First-principles data

Q: What does DFT (PBEsol) give for Cu$_{2}$In$_{2}$S$_{3}$Te [C2, #5] (+3.6% shear, axes [100] and [010]) (remark: doubtful: the gap is so narrow that the bands may be crossed or inverted)?
A: The calculated bandgap is 0.05 eV.

Q: What does DFT (r2SCAN) give for RhPt [P4/nmm]?
A: The calculated bandgap is 0.00 eV.

Q: What does DFT-LDA give for MnPd$_{8}$ [I4/mmm, #139]?
A: The calculated bandgap is 0.00 eV.

Task: estimate the hybrid DFT (HSE06) result for SrPb$_{5}$Te$_{6}$ [C2/m, #12] ((010) biaxial strain, ε = +1.5%).
Answer: calculated bandgap 1.58 eV